DFT results

Within DFT (LDA), CaMg6La [P-6m2] (remark: doubtful: it includes the strain energy of another functional's geometry) is found to have an E_form of -0.09 eV/atom.

Within DFT-PBEsol, CsRb2Na3As2 [R-3m] (remark: without LO-TO splitting) is found to have a highest-frequency Γ mode without LO–TO splitting of 270 cm⁻¹.

InSbSe3 [Cmc2_1] (under uniaxial strain of +1.5% in the [100] direction) was studied in MACE-MPA-0+D3(BJ) (machine-learned potential), where its energy difference ΔE with respect to the unstrained lattice equals 0.925 meV per atom and its uniaxial stress (+ tensile, − compressive) equals 0.731 GPa.

Within r²SCAN+D3(BJ), Ca2Rh3Li [R-3m] is found to have a magnetic moment per atom of 0.15 μB/atom.

SrSi2 [P6_3mc] was studied in DFT (r2SCAN), where its volumetric mass density equals 3.275 g/cc, its avg. NN distance r_NN equals 2.670 angstrom, its a equals 3.950 angstrom, its cell parameter along the c axis equals 10.79 angstrom and its mean distance d_avg of the 16 nearest atoms from the Sr site equals 3.598 angstrom. In experiments on SrSi2 (phase not stated), the density is 3.35 g/cm³ (cubic).

Rb2LaScS4 [P2/m] was studied in r²SCAN+D3(BJ)-ATM, where its static dielectric constant ε_0 equals 14.9.

Ca2OPo [P4/nmm] was studied in DFT (LDA), where its B_0 equals 62 GPa.

Within HSEsol, Rh2In2Sn [P-3m1] ((0001) biaxial strain, ε = -1.5%) is found to have a calculated band gap of 0.00 eV.